compound & symmetry & case & functional & result \\
\hline
chromium monoboride & Cmcm, no. 63 & partner: Zn(0001), face: (0 0 1) & r2SCAN+rVV10 & work of adhesion to Zn(0001) (r2SCAN+rVV10) 2.69 J/m^2 \\
Nb6AuIn & P4/mmm & partner: Zn(0001), face: (1 1 0) & r2SCAN+rVV10 & work of adhesion to Zn(0001) (r2SCAN+rVV10) 3.25 J/m^2; wetting ratio with the zinc (0001) surface calculated using r2SCAN with the rVV10 van der Waals correction 2.73 \\
ZrTa$_{3}$Re$_{4}$ intermetallic & P4/mmm, no. 123 & - & r2SCAN+rVV10 & work of adhesion to Zn(0001) (r2SCAN+rVV10) 3.88 J/m^2 \\
TaVCr intermetallic & Imma, no. 74 & partner: Zn(0001), face: (0 1 0) & r2SCAN+rVV10 & work of adhesion to Zn(0001) (r2SCAN+rVV10) 4.22 J/m^2; wetting ratio with the zinc (0001) surface calculated using r2SCAN with the rVV10 van der Waals correction 3.54 \\